crystal & symmetry & case & functional & work function [eV] \\
\hline
YAu4Sn & P4/mmm & (110) surface, 10.3 Å film & hybrid DFT (HSE06) & 4.06 \\